Calculated properties

Formula, Case, Functional, Remark, Result
a-InGaZnO (In:Ga:Zn = 1:3:6), "O atom (bonded to 1 Ga and 2 Zn; 3.02 Å from the defect) at an O vacancy holding one H (charge -1; as H on metal; the missing O was bonded to 1 Ga and 3 Zn; nearest metals Zn at 1.5 Å, Ga at 1.7 Å, Zn at 2.0 Å, Zn at 2.3 Å and Ga at 3.4 Å)", HSE06 on r²SCAN geometries, "such values missed their lab check; a learned potential made the glass; metals trap two of the electrons, and in HSE06 such forms are almost never as stable as charge +1", nuclear quadrupole coupling constant C_Q of ¹⁷O 4.67 MHz
a-InGaZnO (In:Ga:Zn = 4:1:1), "O atom (bonded to 3 In and 1 Zn; 3.43 Å from the defect) at an O vacancy holding one H (charge +1; as H on metal; the missing O was bonded to 3 In; nearest metals In at 2.1 Å, In at 2.2 Å, In at 2.2 Å, In at 3.0 Å and In at 3.5 Å)", LAK on r²SCAN geometries, such values missed their lab check; a learned potential made the glass, nuclear quadrupole coupling constant C_Q of ¹⁷O -2.79 MHz
amorphous indium zinc oxide with an atomic In:Zn ratio of 1:2, "O atom (bonded to 1 In and 3 Zn; 3.31 Å from the defect) at interstitial H (charge +1; as a hydroxyl; nearest metals Zn at 2.2 Å, In at 2.5 Å, In at 2.7 Å, Zn at 2.8 Å and Zn at 2.9 Å)", r2SCAN, such values missed their lab check; a learned potential made the glass, nuclear quadrupole coupling constant C_Q of ¹⁷O -1.58 MHz; quadrupolar asymmetry parameter η_Q 0.16
amorphous indium zinc oxide with an atomic In:Zn ratio of 1:1, "O atom (bonded to 2 In and 2 Zn; 3.72 Å from the defect) at an O vacancy with one H 4.1 Å away (charge -1; as H on metal; the missing O was bonded to 2 In and 2 Zn; the metals nearest to the vacant site are Zn at 1.6 Å, In at 1.8 Å, In at 2.5 Å, In at 3.1 Å and Zn at 3.3 Å)", LAK on r²SCAN geometries, "such values missed their lab check; a learned potential made the glass; metals trap two of the electrons, and in HSE06 such forms are almost never as stable as charge +1", nuclear quadrupole coupling constant C_Q of ¹⁷O 2.64 MHz